Computed values

Ga3Al5In2N10 [Pm]; MACE-MPA-0+D3(BJ) (machine-learned potential); bulk modulus 231 GPa
Sn2MnMgNi4 [P4/mmm]; DFT-PBE; volume 14.3 Å³/atom
Mg4AlInB12 [Immm]; DFT (LDA); density of states within about 0.4 eV of the Fermi level 0.166 states/eV per atom
HfSnS4 [P2/m]; DFT-HSE06; calculated band gap 0.86 eV
WP, (100) film, about 8 Å thick; DFT-PBEsol; work function 5.00 eV
ordered GaSe0.5S0.5 [Pmn2_1], (110)-oriented surface, 10.4 Å thin film; LAK; ionization energy 5.87 eV
Ni4ReMo [C2/m], (100)-oriented surface, 15.3 Å thin film; DFT-PBE; mean distance to the nearest neighbour 2.521 Å; distance between the film's outermost nuclei 13.84 Å; shortest distance between two atoms 2.493 Å
Al3Pt3PdGe [P1]; DFT-PBEsol; mean distance from Pt to its 7 nearest neighbours 2.615 Å
ordered Sn0.75Si0.25O2 [R-3]; DFT-r2SCAN; calculated band gap 1.63 eV
AlGaIn2O6 [R3]; DFT-HSE06 (remark: doubtful: it includes the strain energy of another functional's geometry); energy of mixing from In3AlO6 and Ga3AlO6 in the R3 structure 5.666 meV/atom
ordered Sn0.375Si0.625 [Cmm2], V_Si⁰ (site 3 of 3), 32-atom simulation cell, Si-rich chemical potentials; PET-OMat-S (machine-learned potential); defect formation energy 1.46 eV
Co6Ir [R-3]; DFT-PBEsol (remark: doubtful); density of states within about 0.4 eV of the Fermi level 1.420 states/eV per atom